dimerized Si(100) (2×1) fully covered by OH/H pairs, one per dimer, with the OH groups in line along one side of the row, N atom (in C11H24N3Zr; bonded to 2 C and Zr; accepting an H bond from O; one of 2 alike) of reacted ZrCp(NMe2)3 (turned into C11H24N3Zr (with H from the slab, on O)), surface concentration Γ = 0.85 nm⁻² by HSE06 ΔSCF on r²SCAN+rVV10 geometries (remark: its lab check passed, but had no case like this; other products may be lower) → core-level N 1s binding energy (from the vacuum level of the adsorbate-free surface, calibrated to one measured line) 402.13 eV
a-HfO$_{2}$ functionalized with OH at 6.7 groups/nm², N atom (in C11H24HfN3; bonded to H, 2 C and Hf; donating an H bond to O) of reacted HfCp(NMe2)3 (split into C9H17HfN2 (on O) and C2H7N (with H from the slab, with no bond to the surface)), surface concentration Γ = 0.84 nm⁻² by r²SCAN ΔSCF on r²SCAN+rVV10 geometries (remark: its lab check passed, but had no case like this; one small patch, and a learned potential made the glass; other products may be lower) → core-level N 1s binding energy (from the vacuum level of the adsorbate-free surface, calibrated to one measured line) 403.47 eV
SiO$_{2}$(101) (α-cristobalite, single SiOH: 4.9 nm⁻²), N atom (in C12H34N4Zr; bonded to H, 2 C and Zr) of reacted Zr(NEtMe)4 (turned into C12H34N4Zr (with H2 from the slab, on O)), surface concentration Γ = 0.61 nm⁻² by HSE06 ΔSCF on r²SCAN+rVV10 geometries (remark: its lab check passed, but had no case like this; other products may be lower) → core-level N 1s binding energy (from the vacuum level of the adsorbate-free surface, calibrated to one measured line) 405.79 eV
amorphous Si$_{3}$N$_{4}$ bearing 4.3 NH$_{2}$ groups and 4.3 NH groups per square nanometer, surface N atom (bonded to 3 Si, and to C of the adsorbate; 1.4 Å below the adsorbate-free surface's top heavy atom) beside intact adsorbed butanal, surface concentration Γ = 0.86 nm⁻² by PBEsol ΔSCF on r²SCAN+rVV10 geometries (remark: its lab check passed, but had no case like this; one small patch, and a learned potential made the glass; the surface is metastable, as it has a lower form; at best metastable, as a reacted form is lower) → core-level N 1s binding energy (from the vacuum level of the adsorbate-free surface, calibrated to one measured line) 402.77 eV, core-level N 1s binding-energy shift (relative to the substrate's own line) 1.61 eV
adsorbate-free Mo(110), N atom (in C2H6N; bonded to 2 C, and to 2 Mo of the surface) of the adsorbed product of the step SiMe3* → SiMe2* + Me* (earlier: SiMe3(NMe2) dissociates at its bond to NMe2), surface concentration Γ = 0.89 nm⁻² by PBEsol ΔSCF on r²SCAN+rVV10 geometries (remark: its lab check passed, but had no case like this; the product may have lower forms) → core-level N 1s binding energy (from the Fermi level, calibrated to one measured line) 398.65 eV
Ru(0001), with a quarter layer of O in hcp hollows (2×2), N atom (in C2H6NSi; bonded to 2 C and Si) of reacted SiH3(NMe2) (split into C2H7NSi (on Ru) and 2 × H (on Ru)), coverage 0.99 per nm² by PBEsol ΔSCF on r²SCAN+rVV10 geometries (remark: its lab check passed, but had no case like this; other products may be lower) → core-level N 1s binding energy (from the Fermi level, calibrated to one measured line) 398.75 eV
adsorbate-free Cu(100), N atom (bonded to 2 C, and to Cu of the surface) of intact adsorbed pyridine, surface concentration Γ = 0.99 nm⁻² by RPBE ΔSCF on r²SCAN+rVV10 geometries (remark: its lab check passed, but had no case like this) → core-level N 1s binding energy (from the Fermi level, calibrated to one measured line) 398.01 eV
clean α-Al$_{2}$O$_{3}$(0001) surface, N atom (bonded to 2 H and N, and to Al of the surface) of intact adsorbed N2H4, surface concentration Γ = 0.73 nm⁻² by HSE06 ΔSCF on r²SCAN+rVV10 geometries → core-level N 1s binding energy (from the vacuum level of the adsorbate-free surface, calibrated to one measured line) 407.23 eV